Calculated properties

We ran r2SCAN on a Zn atom (bonded to 5 O; 3.27 Å from the defect) at an O vacancy (charge 0; the missing O was bonded to 1 In, 1 Ga and 1 Zn; nearest metals In at 1.7 Å, Zn at 2.0 Å, Ga at 2.1 Å, Zn at 2.8 Å and Ga at 3.1 Å) in InGaZnO4 quenched into the amorphous state at 3 K ps⁻¹ (remark: not checked against measurements; a learned potential made the glass; it may ionize in a larger cell; with the core hole its sign may differ) and found that its Zn 1s XPS binding energy shift (initial-state approximation) referenced to the mean of all Zn sites in the defect-free film is -0.01 eV and its initial-state Zn 1s core-level binding energy shift relative to the same atom in the defect-free structure is 0.09 eV.